DFT results

| Compound | System | Theory | Remark | Ionisation energy [eV] |
|---|---|---|---|---|
| In4SSeTe2 | nanosheet | PBE0@PBE | doubtful | 5.92 |
| gallium monosulfide (GaS) | nanosheet | PW91 | - | 6.28 |
| Bi2SeTe2 | nanosheet, uniaxial strain ε_yy = +1%, y in-plane and ⊥ shortest lattice vector | PBEsol | doubtful | 5.95 |
| zirconium nitride bromide (ZrNBr) | nanosheet, +1% equibiaxial in-plane strain | HSE06@PBE | - | 7.04 |
| strontium bismuth oxide (SrBi2O4) | nanosheet, +0.75% equibiaxial in-plane strain | HSE06@PBE | - | 5.86 |
| SeTeW | nanosheet | r2SCAN | doubtful | 4.73 |
| tin platinum selenide (SnPtSe4) | nanosheet | AM05 | - | 5.35 |
| Hf3S6Se2Sn | nanosheet | r²SCAN+rVV10 | - | 6.57 |